compound, symmetry, case, functional, remark, result
ZrB2, P6/mmm, "H_i migration, in the (001) plane, along the overall fastest direction, excluding tunneling", RPBE + harmonic transition-state theory on rescaled r2SCAN geometries and vibrations, not checked against measurements, "log10 of the diffusion coefficient in m²/s at 100 °C -12.8; log10 of the diffusion coefficient in m²/s at 400 °C -10.0; log10 of the diffusion coefficient in m²/s at 800 °C -8.7; diffusion activation energy Q (from the slope of the Arrhenius plot at 400 °C) 0.47 eV; log10 D_0 (D_0 in m²/s, T = 400 °C) -6.5"
Mo, Im-3m, N_i migration, PBEsol + harmonic transition-state theory on rescaled r2SCAN geometries and vibrations, the same calculation in r2SCAN missed its lab check on diffusivities, "log10 of the diffusion coefficient in m²/s at 100 °C -18.6; log10 of the diffusion coefficient in m²/s at 400 °C -13.4; log10 of the diffusion coefficient in m²/s at 800 °C -11.0; diffusion activation energy Q (from the slope of the Arrhenius plot at 400 °C) 0.87 eV; log10 D_0 (D_0 in m²/s, T = 400 °C) -6.9"
TiSi2, Fddd, "Br migration by the interstitial mechanism, at rest Br takes a site of Si and pushes that atom out, with a the shortest axis and c the longest, in the fastest direction, along [001]", RPBE + harmonic transition-state theory on rescaled r2SCAN geometries and vibrations, "not checked against measurements; the small cell strains the saddle, raising its energy; most of the impurity would be trapped at vacancies, so a measured diffusivity would be lower", "log10 of the diffusion coefficient in m²/s at 100 °C -34.6; log10 of the diffusion coefficient in m²/s at 400 °C -22.2; log10 of the diffusion coefficient in m²/s at 800 °C -16.4; diffusion activation energy Q (from the slope of the Arrhenius plot at 400 °C) 2.07 eV; log10 D_0 (D_0 in m²/s, T = 400 °C) -6.7"
NiSi, Pnma, "He migration by the interstitial mechanism, on the way He takes a site of Si and pushes that atom out, in the slowest direction, along [100]", RPBE + harmonic transition-state theory on rescaled r2SCAN geometries and vibrations, "not checked against measurements; most of the impurity would be trapped at vacancies, so a measured diffusivity would be lower", "log10 of the diffusion coefficient in m²/s at 100 °C -19.5; log10 of the diffusion coefficient in m²/s at 400 °C -13.5; log10 of the diffusion coefficient in m²/s at 800 °C -10.7; diffusion activation energy Q (from the slope of the Arrhenius plot at 400 °C) 1.00 eV; log10 D_0 (D_0 in m²/s, T = 400 °C) -6.0"
Hf, P63/mmc, "H migration by the interstitial mechanism, no tunneling, in the slowest direction, nearly isotropic", RPBE + harmonic transition-state theory on rescaled r2SCAN geometries and vibrations, the same calculation in r2SCAN missed its lab check on activation energies, "log10 of the diffusion coefficient in m²/s at 100 °C -11.9; log10 of the diffusion coefficient in m²/s at 400 °C -9.4; log10 of the diffusion coefficient in m²/s at 800 °C -8.2; diffusion activation energy Q (from the slope of the Arrhenius plot at 400 °C) 0.42 eV; log10 D_0 (D_0 in m²/s, T = 400 °C) -6.2"
an extra Cl atom in amorphous Ti37Al27C36, -, "mean over cells, no tunneling", RPBE + harmonic transition-state theory on rescaled r2SCAN geometries and vibrations, "not checked against measurements; a site's energy may be too low, if the glass itself settled; a most stable site has a host atom moved to another place, and a lower one may have been missed; mostly host atoms move at a saddle, so the prefactor is poor; for H in metallic glasses such barriers are mostly above the measured ones; a learned potential made the glass; may be off by several orders of magnitude", log10 of the diffusion coefficient in m²/s at 25 °C -44.7; log10 of the diffusion coefficient in m²/s at 100 °C -37.2; log10 of the diffusion coefficient in m²/s at 400 °C -23.7
Ru, P6_3/mmc, "B_i migration, direction of minimum diffusivity, lying in the (001) plane", PBEsol + harmonic transition-state theory on rescaled r2SCAN geometries and vibrations, the same calculation in r2SCAN missed its lab check on diffusivities, "log10 of the diffusion coefficient in m²/s at 100 °C -33.7; log10 of the diffusion coefficient in m²/s at 400 °C -21.1; log10 of the diffusion coefficient in m²/s at 800 °C -15.2; diffusion activation energy Q (from the slope of the Arrhenius plot at 400 °C) 2.10 eV; log10 D_0 (D_0 in m²/s, T = 400 °C) -5.4"
TaSi2, P6222, "F migration by the interstitial mechanism, in the slowest direction, nearly isotropic", r2SCAN+rVV10 + harmonic transition-state theory on rescaled r2SCAN geometries and vibrations, "not checked against measurements; most of the impurity would be trapped at vacancies, so a measured diffusivity would be lower", "log10 of the diffusion coefficient in m²/s at 100 °C -14.6; log10 of the diffusion coefficient in m²/s at 400 °C -11.0; log10 of the diffusion coefficient in m²/s at 800 °C -9.4; diffusion activation energy Q (from the slope of the Arrhenius plot at 400 °C) 0.59 eV; log10 D_0 (D_0 in m²/s, T = 400 °C) -6.5"
TiAl, P4/mmm, "O_i migration, direction of lowest diffusivity, approximately isotropic", r2SCAN+rVV10 + harmonic transition-state theory on rescaled r2SCAN geometries and vibrations, "not checked against measurements; run without spin, though r2SCAN would give the crystal moments; a lower path may have been missed; reaching this path from the most stable site may cost more", "log10 of the diffusion coefficient in m²/s at 100 °C -24.3; log10 of the diffusion coefficient in m²/s at 400 °C -16.1; log10 of the diffusion coefficient in m²/s at 800 °C -12.2; diffusion activation energy Q (from the slope of the Arrhenius plot at 400 °C) 1.37 eV; log10 D_0 (D_0 in m²/s, T = 400 °C) -5.8"
added nitrogen atom in amorphous Ta36Si14N50, -, "averaged over structural models, excluding tunneling", r2SCAN + harmonic transition-state theory, "not checked against measurements; the glass itself settled at a site, which makes this unsure; a saddle's energy may be too low, if the glass itself settled; mostly host atoms move at a saddle, so the prefactor is poor; a cell of the glass isn't fully settled; exchange with the host's own atoms wasn't searched, and may be easier; for H in metallic glasses such barriers are mostly above the measured ones; a learned potential made the glass; may be off by several orders of magnitude", log10 of the diffusion coefficient in m²/s at 25 °C -54.5; log10 of the diffusion coefficient in m²/s at 100 °C -44.9; log10 of the diffusion coefficient in m²/s at 400 °C -27.8
IrAl, Pm-3m, S_i migration, r2SCAN+rVV10 + harmonic transition-state theory on rescaled r2SCAN geometries and vibrations, "not checked against measurements; the real crystal is probably full of vacancies, unlike this ideal one; the small cell strains the interstitial, raising its energy; the small cell strains the saddle, raising its energy; most of the impurity would be trapped at vacancies, so a measured diffusivity would be lower", "log10 of the diffusion coefficient in m²/s at 100 °C -17.7; log10 of the diffusion coefficient in m²/s at 400 °C -13.0; log10 of the diffusion coefficient in m²/s at 800 °C -10.8; diffusion activation energy Q (from the slope of the Arrhenius plot at 400 °C) 0.78 eV; log10 D_0 (D_0 in m²/s, T = 400 °C) -7.2"
IrSi, Pnma, "C_i migration, along [010], the slowest diffusion direction", RPBE + harmonic transition-state theory on rescaled r2SCAN geometries and vibrations, not checked against measurements, "log10 of the diffusion coefficient in m²/s at 100 °C -25.7; log10 of the diffusion coefficient in m²/s at 400 °C -17.0; log10 of the diffusion coefficient in m²/s at 800 °C -13.0; diffusion activation energy Q (from the slope of the Arrhenius plot at 400 °C) 1.44 eV; log10 D_0 (D_0 in m²/s, T = 400 °C) -6.2"
Al3Sc, Pm-3m, C migration by the interstitial mechanism, r2SCAN+rVV10 + harmonic transition-state theory on rescaled r2SCAN geometries and vibrations, not checked against measurements, "log10 of the diffusion coefficient in m²/s at 100 °C -32.0; log10 of the diffusion coefficient in m²/s at 400 °C -20.2; log10 of the diffusion coefficient in m²/s at 800 °C -14.7; diffusion activation energy Q (from the slope of the Arrhenius plot at 400 °C) 1.97 eV; log10 D_0 (D_0 in m²/s, T = 400 °C) -5.4"
ZrN, Fm-3m, F_i migration, RPBE + harmonic transition-state theory on rescaled r2SCAN geometries and vibrations, not checked against measurements, "log10 of the diffusion coefficient in m²/s at 100 °C -27.1; log10 of the diffusion coefficient in m²/s at 400 °C -17.8; log10 of the diffusion coefficient in m²/s at 800 °C -13.4; diffusion activation energy Q (from the slope of the Arrhenius plot at 400 °C) 1.55 eV; log10 D_0 (D_0 in m²/s, T = 400 °C) -6.2"
Rh, Fm-3m, N migration by the interstitial mechanism, r2SCAN+rVV10 + harmonic transition-state theory on rescaled r2SCAN geometries and vibrations, the same calculation in r2SCAN missed its lab check on diffusivities, "log10 of the diffusion coefficient in m²/s at 100 °C -23.7; log10 of the diffusion coefficient in m²/s at 400 °C -15.9; log10 of the diffusion coefficient in m²/s at 800 °C -12.3; diffusion activation energy Q (from the slope of the Arrhenius plot at 400 °C) 1.28 eV; log10 D_0 (D_0 in m²/s, T = 400 °C) -6.3"
CuAl2, I4/mcm, "F migration by the interstitial mechanism, in the slowest direction, within the (001) plane", r2SCAN + harmonic transition-state theory, not checked against measurements, "log10 of the diffusion coefficient in m²/s at 100 °C -25.0; log10 of the diffusion coefficient in m²/s at 400 °C -16.6; log10 of the diffusion coefficient in m²/s at 800 °C -12.7; diffusion activation energy Q (from the slope of the Arrhenius plot at 400 °C) 1.40 eV; log10 D_0 (D_0 in m²/s, T = 400 °C) -6.1"